First-principles data

the gas-phase silylation Ti(CH3)Cl3 + SiHCl3 → Ti(SiCl3)(CH3)Cl2 + HCl was studied in ωB97X-D3(BJ), where its activation entropy at 298 K and 1 bar (from separated reactants, singlet path) equals -172.6 J/(mol K) and its zero-point contribution to the activation enthalpy (from separated reactants, singlet path) equals -3.5 kJ/mol.

Within ωB97X-D3(BJ), the gas-phase abstraction reaction of ZrCl$_{4}$ with GeH$_{3}$ to give ZrCl$_{3}$ and GeH$_{3}$Cl is found to have an activation entropy at 298 K and 1 bar (from separated reactants, doublet path) of -137.4 J/(mol K) and a zero-point contribution to the activation enthalpy (from separated reactants, doublet path) of 8.2 kJ/mol.

the gas-phase ligand exchange SnH3Cl + SiH4 → SnH4 + SiH3Cl was studied in ωB97X-D3(BJ), where its activation entropy at 298 K and 1 bar (from separated reactants, singlet path) equals -122.1 J/(mol K) and its zero-point contribution to the activation enthalpy (from separated reactants, singlet path) equals 5.3 kJ/mol.

Within ωB97X-D3(BJ), the gas-phase protolysis MoHCp(CO)3 + HCOOH → MoH(HCOO)(CO)3 + CpH is found to have an activation entropy at 298 K and 1 bar (from separated reactants, singlet path) of -174.0 J/(mol K) and a zero-point contribution to the activation enthalpy (from separated reactants, singlet path) of -10.7 kJ/mol.

Within ωB97X-D3(BJ), the gas-phase insertion Si(CH3)3(N(CH3)2) + GeH2 → CH3GeH2Si(CH3)2N(CH3)CH3 is found to have an activation entropy at 298 K and 1 bar (from separated reactants, singlet path) of -191.9 J/(mol K) and a zero-point contribution to the activation enthalpy (from separated reactants, singlet path) of 14.4 kJ/mol.

SiH$_{2}$I$_{2}$ + SiHCl$_{3}$ → SiHI$_{2}$SiCl$_{3}$ + H$_{2}$ (silylation, gas phase) was studied in ωB97X-D3(BJ), where its activation entropy at 298 K and 1 bar (from separated reactants, singlet path) equals -159.2 J/(mol K) and its zero-point contribution to the activation enthalpy (from separated reactants, singlet path) equals -5.6 kJ/mol.

Within ωB97X-D3(BJ), the gas-phase oxidative addition Rh(C2H4)2(acac) + SiH2Cl2 → RhH(SiHCl2)(C2H4)2(acac) (acac: acetylacetonate) is found to have an activation entropy at 298 K and 1 bar (from separated reactants, singlet path) of -178.5 J/(mol K) and a zero-point contribution to the activation enthalpy (from separated reactants, singlet path) of 4.9 kJ/mol.

Within ωB97X-D3(BJ), the formation of Ir(CH$_{2}$CHCH$_{2}$)(C$_{2}$H$_{5}$)I(CO)$_{2}$ from Ir(CH$_{2}$CHCH$_{2}$)(CO)$_{2}$ and CH$_{3}$CH$_{2}$I by gas-phase oxidative addition is found to have an activation entropy at 298 K and 1 bar (from separated reactants, singlet path) of -176.8 J/(mol K) and a zero-point contribution to the activation enthalpy (from separated reactants, singlet path) of 0.4 kJ/mol.